Simulation summary

We ran CCSD(T)//ωB97X-D3(BJ) on the gas-phase dissociative ionization e⁻ + StBu → (CH3)2CS⁺ + CH3 + 2 e⁻ (parent molecule: tert-butanethiyl radical) (remark: not checked against measurements) and found that its thermochemical threshold at 0 K is 9.93 eV.
We ran rev-vdW-DF2//r²SCAN+rVV10 on the ligand transfer Cl* + CH3COOH → CH3COO* + HCl, which hands CH3COO to a top Hf atom (originally bonded to 4 O and 3 Cl) on chlorinated monoclinic HfO2(-111), with 9.2 Cl per nm² (1.31 nm² cell) (remark: not checked against measurements; a far lower form of the product probably exists; includes the strain of a crowded layer; the product has a lower form) and found that its overall reaction energy, separated reactants to separated products is 0.10 eV and its desorption energy (E_des) of the gas-phase product is 0.29 eV.
We ran r²SCAN+rVV10 on a free-standing (101) film of 8 cation layers cut from polar orthorhombic (Pca21) Hf0.5Zr0.5O2 (polar axis c, Hf and Zr in alternate planes, in-plane lattice relaxed, with areas as cut, with 1 × (OH⁻ added on the positive face and H⁺ added on the negative face) per 37 Å² cell) (remark: not checked against measurements) and found that its average cation Bader charge in cation layer 1 (counted from the positive polar surface) is 2.60 e, its average cation Bader charge in cation layer 2 (counted from the positive polar surface) is 2.65 e, its average cation Bader charge in cation layer 3 (counted from the positive polar surface) is 2.67 e, its average cation Bader charge in cation layer 4 (counted from the positive polar surface) is 2.67 e, its average cation Bader charge in cation layer 5 (counted from the positive polar surface) is 2.67 e and its average cation Bader charge in cation layer 6 (counted from the positive polar surface) is 2.67 e.
We ran HSE06 on r²SCAN+rVV10 geometries on wurtzite-type Al0.75Sc0.25N with lanthanum substituted on 16.7% of the cation sites (Al28Sc12La8N48 SQS (one configuration), (0001) film strained biaxially by +3%, homogeneous +P to -P or reverse switching through the layered hexagonal structure) (remark: not checked against measurements) and found that its barrier height for polarization switching is 184.9 meV per formula unit.
When an ordered monolayer of the alcohol C12H26O (R-OH → RO* + H*, R = dodecyl, H* on a surface anion) on bare α-Al2O3(0001) is calculated with r²SCAN+rVV10 on rev-vdW-DF2 geometries (remark: this kind of calculation missed its lab check), the surface density that minimises the energy per adsorbed molecule (2.56, 3.41 and 5.11 compared) is 3.41 molecules/nm².
When Hf0.5Zr0.5O2 (polar orthorhombic Pca2₁) doped with Sr on 3.12% of the cation sublattice and charge-balanced by vacancies on 1.56% of O sites ((001) layer biaxially strained by -3%, one Zr16Hf15SrO63 quasirandom cell, no configurational averaging) is calculated with r²SCAN+rVV10, the cell volume per cation is 32.44 Å3, the ⟨δ_polar⟩ of the anions from fluorite sites is 0.304 Å and the average in-plane normal stress, (σ_1 + σ_2)/2, tension positive is -14.7 GPa.
When a free-standing (11-20) film of 3 cation layers cut from hexagonal (P-3m1) La2O3 (indexed on a 3.9 × 3.9 × 6.1 Å cell, bare) is calculated with one-shot HSE06 on r²SCAN+rVV10 orbitals and geometries (remark: this method missed its lab check; the k-mesh can miss a band edge), the depth of the bulk valence band maximum below the average of the two surface vacuum levels is 5.17 eV.
We ran PBEsol on r²SCAN+rVV10 geometries on TiO2 anatase ((100) film at +0.5% biaxial strain, space group Imma, the ideal anatase cell's axes) (remark: this method missed its lab check) and found that its a-axis high-frequency permittivity ε_∞ is 6.93, its b-axis optical permittivity is 6.82 and its ε_∞ (E ∥ c) is 6.29.
When Au on free-standing pristine graphene under +6% biaxial strain (tensile) is calculated with RPBE on r²SCAN+rVV10 geometries (remark: the same calculation in r2SCAN+rVV10 missed its lab check), the binding energy at the most stable site, relative to the free atom (positive = bound) is -0.10 eV and the ΔE_TS for atom permeation, referenced to the gas-phase atom is 8.61 eV.
We ran rev-vdW-DF2 on the clean GaAs(110) surface with an adsorbed Cu_4 cluster (minimum-energy configuration found, non-reacted with the surface) (remark: the same calculation in r2SCAN+rVV10 missed its lab check; an atom lies within the surface; rests on an intact structure that is metastable against reacting with the surface) and found that its average adatom–adatom binding energy per atom of the cluster, isolated-adatom reference (positive = attractive) is 0.68 eV, its ΔE for detaching one adatom to infinite separation on the surface is 1.13 eV, its energy per atom above the bulk-metal reference is 0.83 eV, its energy released per atom on forming the adsorbed cluster from free gas-phase atoms (positive if exothermic) is 2.76 eV and its energy required to break up into separate 2- and 2-atom clusters on the surface is 0.43 eV.
We ran LAK + Boltzmann transport with a constant relaxation time on ZrCo3B2 (space group P6/mmm, #191) (r2SCAN-relaxed structure) (remark: the same calculation in r2SCAN missed its lab check on Hall coefficients for a constant mean free path; the lattice has imaginary phonons at 295 K in one or more functionals; the mean Hall coefficient's sign depends on the scattering that is assumed; so anisotropic that a polycrystal's value can lie far from the mean) and found that its ordinary low-field Hall coefficient R_H for B ∥ a at 295 K (negative for electrons) is 1.14 ×10⁻¹⁰ m³/C, its ordinary weak-field Hall coefficient at 295 K with the field along the c axis (negative for electron-like carriers) is -0.392 ×10⁻¹⁰ m³/C and its 295 K ordinary Hall coeff. (low field, avg. over directions, − for electrons, + for holes) is 0.628 ×10⁻¹⁰ m³/C.
We ran LAK on r²SCAN geometries on an O atom (bonded to 1 Ga and 2 Zn; 3.22 Å from the defect) at an O vacancy (charge +2; the missing O was bonded to 2 In and 1 Zn; nearest metals Zn at 2.0 Å, In at 2.1 Å, In at 2.3 Å, Zn at 2.7 Å and Zn at 3.1 Å) in InGaZnO4 with an amorphous structure (remark: such values missed their lab check; a learned potential made the glass) and found that its C_Q(¹⁷O) is 4.68 MHz.
We ran HISS on a S dopant on a N site in beta-Si3N4 (N site with Si coordination number 3 and average bond distance 1.73 Å, supercell moment 1 μB for charge 0, 0 μB for charge -1) (remark: one charge is never the lowest (negative U)) and found that its ΔQ (0/-1) is 2.22 amu^½ Å and its maximum atomic displacement between charge states 0 and -1 is 0.39 Å.
We ran HSE06 (partly with r²SCAN force constants) + T-matrix and Boltzmann transport on a Cl dopant on a N site in 2H-AlN (charge state +2, free-carrier scattering neglected, directionally averaged) (remark: the same calculation in r2SCAN missed its lab check on dopants that give free carriers; the defect's scattering is probably a little low) and found that its k_L (300 K, defect conc. 1e17 cm⁻³) is 339 W/(m K), its phononic thermal conductivity at 300 K with 1 × 10¹⁸ defects per cubic centimeter is 333 W/(m K), its lattice thermal conductivity at 300 K for a defect concentration of 1 × 10¹⁹ cm⁻³ is 287 W/(m K), its phonon thermal conductivity at 300 K and a defect density of 1 × 10²⁰ cm⁻³ is 167 W/(m K) and its k_L (300 K, defect conc. 1e21 cm⁻³) is 71.1 W/(m K).
When the decomposition of *HCOOH to *HCO and *OH on CO-modified Rh(111) (CO coverage 6.0 nm⁻²) (surface cell area 1.01 nm²) is calculated with harmonic transition-state theory on optB88-vdW//rev-vdW-DF2 (remark: the same calculation in rev-vdW-DF2 missed its lab check on clean surfaces' barriers; the barrier may be too high, as the path starts above the reactants' lowest state; any barrier to entering the layer is left out), the log10 of the reactive sticking probability at 300 °C, assuming no blocking by the layer is -1.5.
We ran LAK on r²SCAN geometries on an O atom (bonded to 3 In; to 3 In and 1 Ga without the defect; 3.22 Å from the defect) at an O vacancy holding two H (charge +2; as one H on metal and a hydroxyl; the missing O was bonded to 3 In and 1 Zn; nearest metals In at 2.1 Å, In at 2.1 Å, In at 2.6 Å, Zn at 2.7 Å and In at 3.6 Å) in amorphous In-Ga-Zn oxide (In:Ga:Zn = 5:1:3) (remark: such values missed their lab check; a learned potential made the glass; includes a lasting rearrangement of the glass) and found that its C_Q(¹⁷O) is 2.37 MHz.